First-principles data

1. Nb2RhPt (P4/mmm): r²SCAN absorption of a small sphere in water (400 to 700 nm) 11 μm²/μm³, absorption of a small sphere in water (700 to 1350 nm) 4.6 μm²/μm³
2. Au4GaBi2Sb (P2/m, #10): r²SCAN absorption of a small sphere in water (400 to 700 nm) 7.6 μm²/μm³, absorption of a small sphere in water (700 to 1350 nm) 1.8 μm²/μm³